{"formula": "Al4 As3 O16 P1", "sg": "I-4, tetragonal", "xc": "DFT (PBEsol)", "remark": "doubtful: it includes the strain energy of another functional's geometry", "energy of mixing from AlAsO4 and AlPO4 in the I-4 structure [meV/atom]": 1.855}
{"formula": "Al4AsP3O16", "sg": "I-4", "xc": "DFT (PBE)", "energy of mixing from AlAsO4 and AlPO4 in the I-4 structure [meV/atom]": 2.308}